First-principles data

Interstitial As in tetragonal BaTiO3 [P4mm] (in the growth that favours it most, with chemical potentials relative to the elements of 0 eV for As) was studied in r2SCAN with HSE06 band edges (remark: the perfect host is probably unstable at 0 K; a lower state may be missing; an unsure finite-size correction; not checked against measurements), where its formation energy at the VBM for charge state +5 equals -3.89 eV. Within r2SCAN with HSE06 band edges, Ti on Zr's site in HfZrO4 [P-1] (an ordered alloy, in the growth that favours it most, with chemical potentials relative to the elements of -7.8 eV for Ti and -9.04 eV for Zr) (remark: not checked against measurements) is found to have a formation energy at the VBM for charge state 0 of 0.48 eV, a formation energy at the VBM for charge state -1 of 4.47 eV, a formation energy at the VBM for charge state -2 of 9.47 eV and a formation energy with the Fermi level at midgap of 0.48 eV. A C interstitial defect (C_i) in cubic Sc2O3 (at the chemical-potential limit giving the lowest formation energy, Δμ(C) = 0 eV (elemental reference)) was studied in r2SCAN with HSE06 band edges (remark: a lower state may be missing; an unsure finite-size correction; not checked against measurements), where its formation energy at the VBM for charge state +4 equals -5.72 eV. B on Zn's site in wurtzite ZnO [P63mc] (in the growth that favours it most, with chemical potentials relative to the elements of -1.73 eV for B and 0 eV for Zn) was studied in r2SCAN with HSE06 band edges (remark: not checked against measurements), where its formation energy at the VBM for charge state +1 equals -1.48 eV and its formation energy with the Fermi level at midgap equals -0.21 eV. Within r2SCAN+rVV10 with HSE06 band edges + a hydrogenic model with r2SCAN's band mass, a substitutional P impurity (P_Te) in Te-I (under the most favourable growth conditions for the dopant, Δμ_P = 0 eV and Δμ_Te = 0 eV relative to the elemental phases) (remark: an unsure finite-size correction; not checked against measurements) is found to have a formation energy at the VBM for charge state 0 of 1.09 eV. Within r2SCAN+rVV10 with HSE06 band edges + a polaron self-interaction correction, Au on the Cd site (Au_Cd) in sphalerite-type CdTe (Δμ_Au = 0 eV, Δμ_Cd = 0 eV, relative to the elemental phases) (remark: not checked against measurements) is found to have a formation energy at the VBM for charge state 0 of 1.88 eV. Mg on the Ge site (Mg_Ge) in rutile GeO2 (under the most favourable growth conditions for the dopant, Δμ_Mg = -5.21 eV and Δμ_Ge = -3.25 eV relative to the elemental phases) was studied in r2SCAN with HSE06 band edges + a polaron self-interaction correction (remark: not checked against measurements), where its formation energy at the VBM for charge state -1 equals 4.64 eV. Within r2SCAN+rVV10 with HSE06 band edges, an Ar interstitial defect (Ar_i) in α-GeTe (at the chemical-potential limit giving the lowest formation energy, Δμ(Ar) = 0 eV (elemental reference)) (remark: a lower state may be missing; not checked against measurements) is found to have a formation energy at the VBM for charge state +2 of 2.98 eV. A B interstitial defect (B_i) in α-Si3N4 [P31c, trigonal] (at the chemical-potential limit giving the lowest formation energy, Δμ(B) = -0.52 eV (elemental reference)) was studied in r2SCAN with HSE06 band edges (remark: a lower state may be missing; not checked against measurements), where its formation energy at the VBM for charge state +2 equals 0.56 eV, its formation energy at the VBM for charge state 0 equals 6.78 eV, its formation energy at the VBM for charge state -1 equals 10.30 eV, its formation energy at the VBM for charge state -2 equals 14.34 eV and its formation energy at the VBM for charge state -3 equals 18.50 eV. A Cr interstitial defect (Cr_i) in zinc-blende SiC (at the chemical-potential limit giving the lowest formation energy, Δμ(Cr) = -0.01 eV (elemental reference)) was studied in r2SCAN with HSE06 band edges (remark: a lower state may be missing; an unsure finite-size correction; not checked against measurements), where its formation energy at the VBM for charge state +3 equals 2.90 eV. Within r2SCAN with HSE06 band edges, Gd on Ge's site in diamond-cubic Ge (with chemical potentials relative to the elements of 0 eV for Gd and 0 eV for Ge) (remark: an unsure finite-size correction; not converged with the cell's size; the guest's 4f shell is frozen; not checked against measurements) is found to have a formation energy at the VBM for charge state +1 of 1.46 eV and a formation energy at the VBM for charge state 0 of 1.63 eV. Rh on the Al site (Rh_Al) in cubic AlAs (under the most favourable growth conditions for the dopant, Δμ_Rh = -1.3 eV and Δμ_Al = -1.03 eV relative to the elemental phases) was studied in r2SCAN with HSE06 band edges (remark: not checked against measurements), where its formation energy at the VBM for charge state +2 equals 1.91 eV, its formation energy at the VBM for charge state 0 equals 2.70 eV, its formation energy at the VBM for charge state -1 equals 4.09 eV, its formation energy at the VBM for charge state -2 equals 6.19 eV, its formation energy at the VBM for charge state -3 equals 8.99 eV and its formation energy with the Fermi level at midgap equals 2.70 eV.